Computed values

Li4Ba3Bi4 in Immm by r²SCAN+rVV10 → bulk modulus B_0 31 GPa
InAl7As8 in F-43m by DFT-r2SCAN → bulk modulus B_0 73 GPa
orthorhombic lithium thiogallate by DFT-r2SCAN → bulk modulus B_0 47 GPa
Fe3Ni6Zn in P21/m by DFT-r2SCAN → bulk modulus B_0 190 GPa